{"compound": "trigonal ordered Hf0.5Ti0.5S0.25Se1.75", "space_group": "P3m1", "system": "Sc_Ti defect (site 2 of 2), 12.5% Sc doping", "method": "rMS-RPBEl", "remark": "doubtful: the average over energy may be far from the value at the Fermi level itself, and can even change the other way", "mean density of states in a window of roughly ±0.4 eV centred on EF [states/eV per atom]": 0.159}
{"compound": "rutile iridium dioxide", "system": "erbium dopant on an iridium site, sublattice concentration 1/8", "method": "PBEsol", "mean density of states in a window of roughly ±0.4 eV centred on EF [states/eV per atom]": 0.660, "electron spin polarization in an energy window around EF [%]": -23.10, "net spin magnetisation per cell [Bohr magnetons]": 3.494, "maximum local spin moment [Bohr magnetons]": 2.839}
{"compound": "Hf5NbRu6", "space_group": "Immm", "method": "HSE06", "mean density of states in a window of roughly ±0.4 eV centred on EF [states/eV per atom]": 0.317}
{"compound": "cubic intermetallic DyCu4In", "space_group": "F-43m", "system": "Lu_Dy defect, 1/4 substitution", "method": "HSE06", "remark": "doubtful: the cells may be in different spin or electronic states, so their differences needn't come from the stated change", "mean density of states in a window of roughly ±0.4 eV centred on EF [states/eV per atom]": 0.160, "electron spin polarization in an energy window around EF [%]": -4.75, "net spin magnetisation per cell [Bohr magnetons]": 15.05, "maximum local spin moment [Bohr magnetons]": 5.038}
{"compound": "monoclinic ordered In0.5Ga1.5NAs", "space_group": "Pm", "method": "r2SCAN+SOC", "mean density of states in a window of roughly ±0.4 eV centred on EF [states/eV per atom]": 0.081}
{"compound": "orthorhombic ruthenium diboride", "system": "Ge_Ru defect, 1/8 substitution", "method": "BLYP", "mean density of states in a window of roughly ±0.4 eV centred on EF [states/eV per atom]": 0.293}
{"compound": "Zr4NiCu", "space_group": "I422", "system": "Hf substituting for Zr, 1 in 16", "method": "r2SCAN+SOC", "mean density of states in a window of roughly ±0.4 eV centred on EF [states/eV per atom]": 1.089}
{"compound": "Cr3Ni5", "space_group": "Cmmm", "system": "neutral Ni vacancy (site 1 of 3), 32-atom cell", "method": "HLE17", "mean density of states in a window of roughly ±0.4 eV centred on EF [states/eV per atom]": 1.147, "electron spin polarization in an energy window around EF [%]": 49.88, "net spin magnetisation per cell [Bohr magnetons]": 50.86, "maximum local spin moment [Bohr magnetons]": 3.904}
{"compound": "rhombohedral barium silver nitride (Ba6AgN)", "space_group": "R-3", "system": "Vac_Ba (q = 0) defect, 32 atoms per supercell", "method": "HSE06", "mean density of states in a window of roughly ±0.4 eV centred on EF [states/eV per atom]": 0.880}
{"compound": "cubic intermetallic NbIrCu4", "space_group": "F-43m", "system": "Zn_Cu defect, 1/16 substitution", "method": "PBEsol", "mean density of states in a window of roughly ±0.4 eV centred on EF [states/eV per atom]": 0.395}
{"compound": "monoclinic ReMoS3Te", "space_group": "Pm", "method": "optB88-vdW", "mean density of states in a window of roughly ±0.4 eV centred on EF [states/eV per atom]": 0.472}
{"compound": "ZrNbCoSi2", "space_group": "I-4m2", "method": "r2SCAN", "mean density of states in a window of roughly ±0.4 eV centred on EF [states/eV per atom]": 0.583, "electron spin polarization in an energy window around EF [%]": -2.98, "maximum local spin moment [Bohr magnetons]": 1.541}